Computed values

Formula  Space group  Case  Theory  Remark  Result
Y₂Au₂Bi intermetallic  P4/mbm  (101)-oriented surface, 10.3 Å thick  EV93  -  density of states N(E) averaged over approximately E_F ± 0.2 eV 0.621 states/eV per atom
Mo₃VS₆Se₂  P6̄m2  Bi(Mo) defect (site 2 of 2), 1-in-9 replacement  DFT (r2SCAN)  doubtful: the moment doesn't fit the electron count, so bands are partly filled on this k-mesh  total spin magnetic moment of the cell 3.392 Bohr magnetons; maximum local spin moment 1.078 Bohr magnetons
NaCl-type lithium iodide  -  S(I) defect, 1-in-27 replacement  PET-OMat-S (machine-learned potential)  -  energy of substitution 0.32 eV
calcium nickel antimonide (CaNi₄Sb₂)  P4₂/mnm  -  DFT (LDA)  -  density of states N(E) averaged over approximately E_F ± 0.4 eV 0.895 states/eV per atom
LaPtPdGa₂ intermetallic  P4/nmm  -  hybrid DFT (HSE06)  -  calculated energy gap 0.00 eV
IrB  Pnma  -  DFT (PBEsol)  -  ΔE_f -0.21 eV per atom
Ba₂ZnNAs  P2₁/m  (010)-oriented surface, 4.1 Å thick  BEEF-vdW  -  ionisation energy 2.67 eV
yttrium gallium silicide (Y₂GaSi₂)  P4/mbm  V(Ga)⁰ defect, calculated in a cell of 30 atoms  r²SCAN+SOC  -  density of states N(E) averaged over approximately E_F ± 0.4 eV 0.338 states/eV per atom
SrRh2B2  Fddd  (010) surface, 4.7 Å film  DFT (r2SCAN)  -  nearest-neighbor distance averaged over all atoms 2.157 Å; distance between the top and bottom atomic planes of the slab 3.022 Å; shortest interatomic distance 1.929 Å
NiCu₂Sn₄ intermetallic  R3̄m  -  hybrid DFT (HSE06)  -  density of states N(E) averaged over approximately E_F ± 0.4 eV 0.320 states/eV per atom
magnesium zirconium nitride (MgZr₃N)  Pmmm  As(N) defect, 1-in-6 replacement  DFT (PBEsol)  -  energy of substitution 3.93 eV
Sc10In3Te3  P-62m  neutral Sc vacancy (next to 3 In, 2 Sc and 3 Te), 32-atom cell, from the pure elements  DFT (r2SCAN)  -  defect formation enthalpy ΔH_f 1.26 eV